DFT results

Formula & System & Functional & Remark & Result \\
\hline
clean (1$\bar{1}$02)-oriented α-Al$_{2}$O$_{3}$ surface & surface Al atom (bonded to 5 O, and to Cl of the adsorbate; 0.2 Å below the adsorbate-free surface's top heavy atom; one of 2 alike) beside intact adsorbed HfCl4, surface concentration Γ = 0.82 nm⁻² & PBEsol ΔSCF on r²SCAN+rVV10 geometries & its lab check passed, but had no case like this & Al 2p3/2 chemical shift referenced to the substrate's own Al 2p3/2 line 0.04 eV \\
amorphous Ta$_{2}$O$_{5}$ surface with OH at an areal density of 4.7 nm⁻² & Al atom (in C2H5Al; bonded to C, and to 3 O of the surface) of the adsorbed product of the step O-H* + O-AlEt2* → (O)2AlEt* + C2H6 (earlier: AlEt3 monomer binds at O-H and loses Et as C2H6), surface concentration Γ = 0.79 nm⁻² & HSE06 ΔSCF on r²SCAN+rVV10 geometries & not checked against measurements; one small patch, and a learned potential made the glass; the surface is metastable, as it has a lower form; the product may have lower forms & Al 2p3/2 core-level shift (CLS) referenced to Al with 3 bonded C neighbors in the isolated AlEt3 molecule -0.49 eV \\
clean AlN(10$\bar{1}$0) slab & surface Al atom (bonded to 3 N, and to Cl of the adsorbate; level with the adsorbate-free surface's top heavy atom; Al-N 1.88 to 1.94 Å, Al-adsorbate Cl 2.33 Å; one of 2 alike) beside the adsorbed product of the step TiCl4 → TiCl3* + Cl*, surface concentration Γ = 1.08 nm⁻² & r²SCAN ΔSCF on r²SCAN+rVV10 geometries & its lab check passed, but had no case like this; the product may have lower forms & Al 2p3/2 chemical shift referenced to the substrate's own Al 2p3/2 line 1.31 eV; initial-state contribution to the Al 2p3/2 core-level shift relative to the substrate peak 1.22 eV; Al 2p3/2 final-state shift vs. the substrate line 0.09 eV \\
Cl-terminated Si$_{0.5}$Ge$_{0.5}$(100)-(2×1) (one Cl per dimer atom) & Al atom (in C4H10Al; bonded to 2 C, and to Cl of the surface) of reacted AlEt3 (split into C4H10AlCl (with Cl from the slab, with no bond to the surface) and C2H5 (on Si)), surface concentration Γ = 0.82 nm⁻² & PBEsol ΔSCF on r²SCAN+rVV10 geometries & not checked against measurements; one random arrangement of the alloy; other products may be lower & Al 2p3/2 core-level shift (CLS) referenced to Al with 3 bonded C neighbors in the isolated AlEt3 molecule -0.50 eV \\